1. CoCuIn$_{2}$ [P4/mmm, #123], neutral vacant Co site, supercell of 32 atoms: r2SCAN meta-GGA (remark: doubtful) net μ$_{spin}$ per cell 0.790 Bohr magnetons